Computed values

a mean-field microkinetic model on rev-vdW-DF2 (worse than guessing on published processes) run on thermal W ALD on W(110) using W((CH3)3CN)2(N(CH3)2)2 followed by O3 and then H2, doses: 10 Pa for 2 s then 100 Pa for 10 s then 100 Pa for 10 s, with 5 s purges (remark: this model missed its lab check; the model has no sink for the precursor's carbon, so any that stays limits growth; saturation is unsure, as dense layers rebuild the surface; no growth of W; that may be false, as this functional puts deposition too far uphill) finished: net W gain per ALD cycle at a substrate temperature of 400 °C = 0.052 atoms/nm²